Calculated properties

compound & symmetry & system & functional & result & experiment \\
\hline
B20 MnGe & - & - & PBEsol & a-axis lattice constant 4.683 Å; mass density 8.249 g/cm^3; average distance from each atom to its closest neighbor 2.387 Å & a = 4.795 Å (B20 (FeSi type), X-ray powder diffraction) \\
monoclinic ordered Zr$_{0.5}$Ti$_{0.5}$O$_2$ & P2$_1$/m & at a pressure of 9 GPa & r2SCAN & a-axis lattice constant 5.608 Å; cell length b 3.328 Å; lattice constant c 7.367 Å; mass density 5.426 g/cm^3; average distance from each atom to its closest neighbor 1.963 Å; shortest Ti–neighbor distance in the first coordination shell 1.898 Å & Zr0.5Ti0.5O2 (orthorhombic, Pbcn) at ambient pressure: density 5.15 g/cm³ (theoretical density from unit cell) \\
tetragonal PbSiGe$_2$ & P-4m2 & under uniaxial strain of -1% in the [110] direction & PBEsol & a-axis lattice constant 4.137 Å; lattice constant c 24.09 Å; mass density 6.131 g/cm^3; average distance from each atom to its closest neighbor 2.518 Å; shortest Ge–neighbor distance in the first coordination shell 2.443 Å; maximum distance from Ge to its first-shell neighbors 2.688 Å & - \\
Hf2Ag & Fmmm & - & PBEsol & a-axis lattice constant 4.489 Å; cell length b 4.495 Å; lattice constant c 11.79 Å; mass density 12.98 g/cm^3; average distance from each atom to its closest neighbor 2.966 Å & - \\